Simulation summary

Hf(HBr)(NH2)Br2 on the Hf/N-terminated (100) surface of HfN was studied in rev-vdW-DF2 (remark: a structure isn't fully relaxed; a bond is so stretched that an adsorbate may be little more than its pieces; some starts fell apart, so it may be short-lived), where its d_N–H of the adsorbed species equals 1.02 Å.